DFT results

Q: What does r2SCAN give for the a-Mg₀.₆Lu₀.₄O₁.₂/4H-SiC insulator-semiconductor interface (remark: a learned potential made the glass)?
A: The gate insulator density ρ_ins is 6.086 g/cm3 and the high-frequency dielectric constant of the insulator is 3.256.

Q: What does r2SCAN give for the a-P₀.₇Y₀.₃O₂.₂/GaN insulator-semiconductor interface (remark: a learned potential made the glass)?
A: The gate insulator density ρ_ins is 2.686 g/cm3 and the high-frequency dielectric constant of the insulator is 2.313.

Q: What does r2SCAN give for the a-Hf₀.₆Al₀.₄O₁.₃₁N₀.₃₃/4H-SiC insulator-semiconductor interface (remark: a learned potential made the glass)?
A: The gate insulator density ρ_ins is 7.179 g/cm3 and the high-frequency dielectric constant of the insulator is 4.066.

Q: What does r2SCAN give for amorphous Hf0.6Mg0.4O1.6 on 4H-SiC (remark: a learned potential made the glass)?
A: The gate insulator density ρ_ins is 7.271 g/cm3 and the high-frequency dielectric constant of the insulator is 3.674.

Q: What does r2SCAN give for the a-Dy₀.₇Al₀.₃O₁.₅/4H-SiC insulator-semiconductor interface (remark: a learned potential made the glass)?
A: The gate insulator density ρ_ins is 6.881 g/cm3 and the high-frequency dielectric constant of the insulator is 3.463.

Task: estimate the r2SCAN result for the a-Er₀.₆Ga₀.₄O₁.₅/GaN insulator-semiconductor interface (remark: a learned potential made the glass).
Answer: gate insulator density ρ_ins 7.359 g/cm3 and high-frequency dielectric constant of the insulator 3.579

Task: estimate the r2SCAN result for amorphous La0.8Dy0.2O1.5 on GaN (remark: a learned potential made the glass).
Answer: gate insulator density ρ_ins 6.527 g/cm3 and high-frequency dielectric constant of the insulator 4.232

Q: What does r2SCAN give for amorphous Be0.6Ti0.4O1.4 on GaN (remark: a learned potential made the glass)?
A: The gate insulator density ρ_ins is 2.994 g/cm3 and the high-frequency dielectric constant of the insulator is 3.833.

Task: estimate the r2SCAN result for the a-Ge₀.₈Ti₀.₂O₂/Si insulator-semiconductor interface (remark: a learned potential made the glass; this method failed its lab check).
Answer: gate insulator density ρ_ins 3.386 g/cm3 and high-frequency dielectric constant of the insulator 2.764

Q: What does r2SCAN give for the a-Hf₀.₉Ca₀.₁O₁.₉/InAlAs₂ insulator-semiconductor interface (remark: a learned potential made the glass; this method failed its lab check)?
A: The gate insulator density ρ_ins is 8.513 g/cm3 and the high-frequency dielectric constant of the insulator is 4.005.

Q: What does r2SCAN give for amorphous HfO2 on monolayer MoTe2 (remark: a learned potential made the glass; this method failed its lab check)?
A: The gate insulator density ρ_ins is 8.912 g/cm3 and the high-frequency dielectric constant of the insulator is 4.128.

Q: What does r2SCAN give for the a-Si₂Ta₂O₉/GaAs insulator-semiconductor interface (remark: a learned potential made the glass; this method failed its lab check)?
A: The gate insulator density ρ_ins is 4.570 g/cm3 and the high-frequency dielectric constant of the insulator is 2.940.